First-principles data

Calculations on the (101) surface of Sr3Sn4Sb (space group I4/mcm) with r2SCAN+rVV10 (remark: perhaps lowered by a distortion) yield a specific surface energy of 0.7 J/m². With PBEsol, we obtain for Hf2Si (space group I4/mcm) a ΔHf of -0.8 eV per atom. When Hf2Si (I4/mcm) is measured, the formation enthalpy is -190 kJ/mol (298 K).